## MnZnS2 (space group Cm)
RPBE results
remark: doubtful: it includes the strain energy of another functional's geometry
formation energy from the elements: -0.67 eV per atom